With MACE-MPA-0 (machine-learned potential), we obtain for Ag3 B1 Ga2 O12 Zn6 (I222) a transverse speed of sound in a polycrystal of 2.443 km/s and an elastic Debye temperature of 354.5 K. With PBEsol, we obtain for Fe4 Nb1 Pt5 (P4/mmm) a transverse speed of sound in a polycrystal of 2.655 km/s and an elastic Debye temperature of 367.0 K. With PET-OMAD-S (machine-learned potential), we obtain for ordered Cu2SiTe1.5Se1.5 (P1) a transverse speed of sound in a polycrystal of 2.153 km/s and an elastic Debye temperature of 253.3 K. Calculations on Ge1 Si2 Y6 Zn3 (C2/m) with PET-OMat-S (machine-learned potential) yield a transverse speed of sound in a polycrystal of 2.143 km/s and an elastic Debye temperature of 255.0 K. Calculations on Ta6AgAu3 (Amm2) with r²SCAN yield a transverse speed of sound in a polycrystal of 2.080 km/s and an elastic Debye temperature of 267.6 K. Calculations on Hf4Ta4GaSi3 (P2) with PET-OMat-S (machine-learned potential) yield a transverse speed of sound in a polycrystal of 2.754 km/s and an elastic Debye temperature of 350.6 K. Calculations on Zr2Ir2AlGa3 (Cm) with SevenNet-l3i5 (machine-learned potential) yield a transverse speed of sound in a polycrystal of 1.255 km/s and an elastic Debye temperature of 165.4 K. With rVV10, we obtain for Au3 Br2 Cl1 Te6 (P1) a transverse speed of sound in a polycrystal of 1.166 km/s and an elastic Debye temperature of 125.2 K. Calculations on Ca3Pt3Ni2PdGe6 (F222) with MACE-MPA-0 (machine-learned potential) yield a transverse speed of sound in a polycrystal of 1.773 km/s and an elastic Debye temperature of 225.4 K. With PET-MAD-S 1.6 (machine-learned potential), we obtain for Al4 Ir2 Rh1 (P2/m) a transverse speed of sound in a polycrystal of 2.793 km/s and an elastic Debye temperature of 378.8 K. With r²SCAN, we obtain for Ag1 Bi1 Cu1 K4 Sb1 (Cm) a transverse speed of sound in a polycrystal of 1.500 km/s and an elastic Debye temperature of 153.7 K. Calculations on ordered Cd0.75Zn0.25Te (Pmc21) with PBEsol yield a transverse speed of sound in a polycrystal of 1.632 km/s and an elastic Debye temperature of 170.9 K. With PET-OMAD-S (machine-learned potential), we obtain for Sr3CaIr2Rh6 (R3m) a transverse speed of sound in a polycrystal of 2.207 km/s and an elastic Debye temperature of 280.6 K. Calculations on Cu2SiSSe2 (Cmc21) with PBEsol yield a transverse speed of sound in a polycrystal of 2.551 km/s and an elastic Debye temperature of 317.6 K. With PBEsol, we obtain for Co3 Ga1 Ti2 (P-3m1) a transverse speed of sound in a polycrystal of 3.439 km/s and an elastic Debye temperature of 496.3 K. With PBEsol, we obtain for Fe4 Ni1 Pt5 (P4/mmm) a transverse speed of sound in a polycrystal of 2.617 km/s and an elastic Debye temperature of 367.4 K.